Simulation summary

- InGaAl2O6 (R3): MACE-MPA-0+D3(BJ) (machine-learned potential) (remark: without LO-TO splitting) highest optical phonon frequency at Γ 693 cm⁻¹